Calculated properties

intermetallic Pt2Pd2Ni5(100) (C2/m), film 15.6 angstroms in thickness; HISS (remark: doubtful: the cells may be in different spin or electronic states, so their differences needn't come from the stated change); net moment 0.67 μB per atom
intermetallic RuCoNi(010) (Pmm2), film 5.3 angstroms in thickness; vdW-DF-cx; net moment 0.51 μB per atom
rubidium sodium ruthenium fluoride Rb2NaRuF6 (Fm-3m), (110) slab, film 12.0 angstroms in thickness; HSE06; net moment 0.10 μB per atom
lithium thallium titanium chloride LiTl2TiCl6 (P-3m1), (10-10) slab, film 5.9 angstroms in thickness; MS-PBEl; net moment 0.10 μB per atom
MnGe4Se5, (100) film, about 9 Å thick, with Pb for the outermost Ge; SOGGA; net moment 0.50 μB per atom
MnC2O6 (R-3), ultrathin sheet, 2 layers thick; HISS; net moment 0.33 μB per atom
intermetallic Rh4CoAl5(110) (P4/mmm), film 8.3 angstroms in thickness; r2SCAN; net moment 0.04 μB per atom
intermetallic Fe3CoPtNi (P4mm); PBEsol; net moment 1.79 μB per atom
Rb2CuCl2Br2(110) (Cmce), film 9.8 angstroms in thickness; LAK (remark: doubtful); net moment 0.14 μB per atom
Ti3Cu4Al2 (P-3m1), (11-20) surface, 6.4 Å film; HSE06; net moment 0.39 μB per atom
IrCo2Ni (P-6m2), (11-20) surface, 6.5 Å film; r2SCAN+rVV10; net moment 1.37 μB per atom
intermetallic FeCo2Ni2 (R3m); PBEsol; net moment 1.37 μB per atom
intermetallic Fe2Pt4Ni3(110) (C2/m), film 10.2 angstroms in thickness; HSE06; net moment 1.26 μB per atom
manganese gold nitride Mn2AuN (R-3m), (11-20) slab, film 7.2 angstroms in thickness; r2SCAN; net moment 1.57 μB per atom
vanadium cadmium bromide V2CdBr6 (C2/m); HSE06+D3(BJ); net moment 0.67 μB per atom
chromium cobalt phosphide CrCoP (Pnma), (001) slab, film 6.6 angstroms in thickness; r2SCAN; net moment 1.29 μB per atom